| compound | symmetry | system | theory | result |
|---|---|---|---|---|
| carbon dioxide | P6₄22 | - | GW (G0W0 from PBE) | calculated band gap Eg 9.3 eV |
| manganese ditelluride | Pa3̄ | - | DFT (PBEsol) | a-axis length 6.276 angstrom; crystal density 8.333 g/cm³; average nearest-neighbor distance 2.587 angstrom |
| Ge1 Se4 Sn1 | - | 2D form | WC | calculated band gap Eg 0.3 eV |
| SnSi4C5 | P3m1 | - | PET-OMat-S (machine-learned potential) | lowest q = 0 optical phonon frequency ν_opt (minus sign if imaginary) 105.6 cm^-1 |
| Pt1 S5 Se1 Sn2 | P3m1 | [0001] axis strained uniaxially by -0.5% | PBE+D3(BJ) | ⟨ε⊥⟩ 0.058 % |
| InGa3N2As2 | Pm | -0.5% uniaxial strain along [010] | MACE-MPA-0 (machine-learned potential) | mean atomic volume 18 Å³/atom |
| Cu3 In7 Ni4 | P3m1 | - | MACE-MPA-0 (machine-learned potential) | mean atomic volume 20 Å³/atom |
| Ge1 Pt4 Si3 | Pm | - | PET-OMat-S (machine-learned potential) | mean atomic volume 16 Å³/atom |